Computed values

HISS gives the V_O-V_Zn complex in InGaZnO4 [P2/m] (ordered-cation model, O site with local environment Ga×2, Zn×2, mean 1.99 Å, N↑ − N↓ equivalent to 1 μB at q = +1 and 0 μB at q = 0) (remark: one charge is never the lowest (negative U); such values missed their lab check) a PL band width W(0 K) for electron capture by the +1 state of 0.54 eV.
ωB97M-V/SMD//B3LYP-D4 gives the aqueous oxidation of the Si-Si bond of Si(OH)-Si across the dimer of a nine-atom cage cut from Si(100) and capped with H (a cluster model of silicon) by H2O2 (with 3 extra water molecules treated explicitly, 1 mol L⁻¹ etchant, oxidation via a multistep mechanism) (remark: this method missed its lab check) a complexation free energy at 25 °C (reactant complex minus separated reactants) of 22.7 kJ mol⁻¹, a Gibbs free energy change for forming the intermediate adduct from the separated reactants at 25 °C of 75.6 kJ mol⁻¹, a ΔG(isolated reactants → TS2) at 25 °C (Si-O formation, Si-Si and O-O cleavage and 2 H transfers in TS2) of 92.3 kJ mol⁻¹ and a ΔG(separated reactants → product complex) at 25 °C of -487.7 kJ mol⁻¹.
rev-vdW-DF2//r2SCAN+rVV10 predicts that the etch step (*Si)2GeF2 + HF(g) → (*Si)GeF3 + *SiH (HF breaking the Ge-Si back bond; once the site has reacted with 1 F2; Ge in place of the reacting Si atom) on Si(100)-(2×1), with one F on each dimer atom (1.18 nm² cell) (remark: r2SCAN+rVV10 missed its lab check on barriers) has an intrinsic barrier from the adsorbed state of 1.69 eV, a TS energy relative to separated reactants of 1.40 eV, an energy barrier for the back reaction of 1.56 eV and an effective barrier, defined as the largest rise from any state to a later state of 1.69 eV.
HSE06 predicts that an Au_i center in corundum (Al2O3) (spin-polarized, total moment 1 μB at charge state +2 and 0 μB at charge state +1) (remark: the same atoms are lower as another defect; it has rearranged away from the named sites; such values missed their lab check) has a reorganization energy in charge state +2, from the optimized geometry of charge state +1 of 1.34 eV, a Huang–Rhys factor on the q = +2 potential energy surface, starting from the q = +1 structure of 59, an accepting-mode phonon energy ħΩ for charge state +2, along the +2/+1 configuration coordinate of 17 meV, a reorganization energy in charge state +1, from the optimized geometry of charge state +2 of 1.67 eV, a Huang–Rhys factor on the q = +1 potential energy surface, starting from the q = +2 structure of 79 and an accepting-mode phonon energy ħΩ for charge state +1, along the +2/+1 configuration coordinate of 17 meV.
r2SCAN with HSE06 band edges + a hydrogenic model with r2SCAN's band mass predicts that a Mg_i center in zinc-blende GaAs [F-43m] (remark: a lower state may be missing; spin-orbit coupling matters here, and is left out) has a trap level E_t − E_v (+2/+1) of 1.33 eV, a trap depth E_c − E_t (+2/+1) of 0.02 eV, a trap level E_t − E_v (+1/0) of 1.35 eV and a donor ionization energy (+1/0) of 0.01 eV.
rev-vdW-DF2 predicts that adsorbed CH3C(CH)NCH on Si-terminated CoSi2(111) has a sum of net atomic Bader charges over the adsorbate of -1.96 e, a ΔΦ upon adsorption (1 adsorbate per 1.12 nm²) of -0.76 eV and an ω_max of the adsorbate (harmonic) of 3043 cm-1.
rev-vdW-DF2 predicts that an ordered monolayer of the thiol C2H6S (R-SH → RS* + ½ H2, R = ethyl) on bare (100)-oriented TiN surface (remark: this kind of calculation missed its lab check) has a packing density with the lowest energy per molecule among 3.2, 3.74 and 4.48 of 4.48 molecules/nm².
r2SCAN+rVV10 gives the reaction [C2H5O]* + Ru(tmm)(CO)3 → [C2H5O]Ru(tmm)(CO)2* + CO (Ru(tmm)(CO)3 = tricarbonyl(trimethylenemethane)ruthenium) at a full inhibitor layer of ethanol (bound by EtOH + OH* → C2H5O* + H2O; 4.7 per nm²), less one molecule per cell, on amorphous Ta2O5 with 4.7 OH/nm² (lateral cell area: 1.27 nm²) (remark: an unconfirmed saddle; one patch of a glass that a learned potential made; the slab has a lower form) a d_TS(Ru–O), reacting atoms of 2.89 Å and a d_TS(Ru–C), reacting atoms of 2.87 Å.
LC-ωPBE-D3(BJ)/SMD//B3LYP-D4 with no outer waters gives the formation of [Ru(C2H3N3)(OH)(H2O)4]²⁺ from [Ru(H2O)6]³⁺ and C2H2N3⁻ in aqueous solution with release of H2O (ligand, in any protonation state: 1,2,4-triazole) (remark: the same calculation in ωB97M-V/SMD missed its lab check; the method's mean absolute error on like measurements is 8.8 log units) a base-10 logarithm of the binding constant K at 25 °C of 30.8.
ωB97M-V/SMD//B3LYP-D4 predicts that the first transition state in the aqueous oxidation of the Ge-Si bond of Ge(SiH3)(OH)2-SiH3 (a cluster model of SiGe) by H2O2 with HF (3 further explicit waters, etchant at 1 mol/L, its parts already together, multistep oxidation; at this point: Ge-F forms and 2 H transfers) has a WBI(Ge–Si_leaving) of 0.94, an IAO charge on the central Ge atom of 0.85 e, an IAO-derived partial atomic charge on the Si being displaced of 0.42 e and a Wiberg bond order (WBO) of the forming germanium–fluorine bond of 0.17.
rev-vdW-DF2 gives O-precovered Ru(10-15) (8.9 O per nm²) with adsorbed CO (simulation cell of 1.35 nm² in the surface plane) (remark: the search may have missed a lower arrangement of the layer) a sum of net atomic Bader charges over the adsorbate of -0.07 e, a work-function difference between the surface with and without the adsorbate of 0.00 eV and an ω_max of the adsorbate (harmonic) of 2010 cm-1.
PBE0-D3(BJ)//ωB97X-D3(BJ) predicts that the gas-phase ion-pair formation e⁻ + AlH3(SMe2) → AlH3⁻ + Me2S⁺ + e⁻ (remark: not checked against measurements) has a thermochemical threshold at 0 K of 8.92 eV.
PBE0-D3(BJ)//ωB97X-D3(BJ) gives the gas-phase dissociation GaOI → GaI + O (remark: not checked against measurements) a bond cleavage energy at 0 K of 3.08 eV.
ωB97X-D3(BJ) gives the formation of TiI3 and HI from TiI4 and a free H atom via gas-phase abstraction a d(Ti-I) for the reacting bond of reactant 1 of 2.49 Å, a MBO(Ti–I) for the reacting bond in the first reactant of 1.33 and a q_Hirshfeld(Ti) in the first reactant of 0.17 e.
DD-r2SCAN predicts that a Hg_Zr center in m-ZrO2 (spin-polarized, total moment 1 μB at charge state -3 and 0 μB at charge state -4) (remark: one charge is never the lowest (negative U); it has rearranged away from the named sites) has a trap level E_t − E_v (-3/-4) of 4.13 eV and a trap depth E_c − E_t (-3/-4) of 1.88 eV.
r2SCAN+rVV10//rev-vdW-DF2 gives the reaction CHCHCHC* → CHCHC* + CH* on Ir(111) (remark: the same calculation in rev-vdW-DF2 missed its lab check) a forward activation barrier from the adsorbed reactant of 0.92 eV.